First-principles data

When Zn2SSe (P3m1) (-1.5% biaxial strain in the (0001) plane) is calculated with HSE06@PBE, the calculated band gap E_g is 2.56 eV.
We ran PET-OMat-S (machine-learned potential) on a sheet of InSe (remark: without LO-TO splitting) and found that its highest-frequency Γ mode without LO–TO splitting is 214 cm^-1.